DFT results

Within ωB97M-V/SMD//B3LYP-D4, the intermediate in the aqueous oxidation of the Si-H bond of Si(SiH3)2(OH)-H (a cluster model of silicon) by H2O2 with F⁻ (3 further explicit waters, etchant at 1 mol/L, its parts already together, multistep oxidation; at this point: adduct) is found to have a Si-H Wiberg bond order (bond to the leaving group) of 0.90, an intrinsic atomic orbital charge on the central Si of 0.70 e and an intrinsic atomic orbital charge on the leaving H of -0.17 e.
the second transition state in the aqueous oxidation of the Si-H bond of SiH2(SiH3)-H (a cluster model of silicon) by H2O2 with F⁻ (3 further explicit waters, etchant at 1 mol/L, its parts already together, multistep oxidation; at this point: H-O forms, Si-H breaks, O-O breaks and H transfer) was studied in ωB97M-V/SMD//B3LYP-D4, where its Si-H Wiberg bond order (bond to the leaving group) equals 0.61, its intrinsic atomic orbital charge on the central Si equals 0.65 e and its intrinsic atomic orbital charge on the leaving H equals -0.22 e.
Within ωB97M-V/SMD//B3LYP-D4, the intermediate in the aqueous cleavage of the Si-H bond of Si(GeH3)3-H (a cluster model of SiGe) by F⁻ with NH4⁺ (3 further explicit waters, etchant at 1 mol/L, its parts already together, associative path; at this point: adduct) is found to have a Si-H Wiberg bond order (bond to the leaving group) of 0.90, an intrinsic atomic orbital charge on the central Si of 0.50 e, an intrinsic atomic orbital charge on the leaving H of -0.15 e and a Si-F Wiberg bond order (new bond) of 0.30.
the first transition state in the aqueous oxidation of the Si-H bond of Si(OSiH3)(SiH3)2-H (a cluster model of silicon's native oxide) by H2O2 with NH3 (3 further explicit waters, etchant at 1 mol/L, its parts already together, multistep oxidation; at this point: Si-O forms and H transfer) was studied in ωB97M-V/SMD//B3LYP-D4, where its Si-H Wiberg bond order (bond to the leaving group) equals 0.92, its intrinsic atomic orbital charge on the central Si equals 0.67 e, its intrinsic atomic orbital charge on the leaving H equals -0.14 e and its Si-O Wiberg bond order (forming bond) equals 0.11.
Within ωB97M-V/SMD//B3LYP-D4, the first transition state in the aqueous cleavage of the Si-H bond of SiH2(NH2)-H (a cluster model of hydrogen-rich nitride or polysilazane) by HF2⁻ (3 further explicit waters, etchant at 1 mol/L, associative path; at this point: Si-F forms) is found to have a Si-H Wiberg bond order (bond to the leaving group) of 0.87, an intrinsic atomic orbital charge on the central Si of 0.96 e, an intrinsic atomic orbital charge on the leaving H of -0.22 e and a Si-F Wiberg bond order (forming bond) of 0.17.